DFT results

Q: What does r²SCAN give for Pca2₁ Hf0.5Zr0.5O2 with 3.12% Al on cation sites and 1.56% H on anion sites (mechanically free, single SQS configuration Zr16Hf15AlO63H, uniform polarization flip, spacer layers turn polar and polar layers turn into spacers) (remark: not checked against measurements)?
A: The energy of the reversed state relative to the start, with the dopants left in place is 17.4 meV per formula unit and the spontaneous polarization (half the charge switched along c) is 49.7 μC/cm².

Task: estimate the r²SCAN result for polar orthorhombic Hf0.5Zr0.5O2 (space group 29) with cation-site Lu at 6.25% and compensating O vacancies on 1.56% of the O sublattice ((001)-oriented film at 0% epitaxial strain, biaxial, one Hf15Zr15Lu2O63 special quasirandom structure, uniform switching in which polar layers become spacers and vice versa) (remark: not checked against measurements).
Answer: energy of the reversed state relative to the start, with the dopants left in place 13.8 meV per formula unit and spontaneous polarization (half the charge switched along c) 47.4 μC/cm²

Task: estimate the GGA-PBEsol result for non-centrosymmetric orthorhombic Pca21 HfO2 co-substituted with N on 1.56% of the anion positions and H on 1.56% of the anion positions (homogeneous switching via polar/spacer layer exchange, stress-free Hf32O62NH cell) (remark: not checked against measurements).
Answer: energy of the reversed state relative to the start, with the dopants left in place 17.4 meV per formula unit and spontaneous polarization (half the charge switched along c) 54.1 μC/cm²